DFT results

KLiTe (Pnma, no. 62) by HSE06+D3 → energy of formation -1.25 eV/atom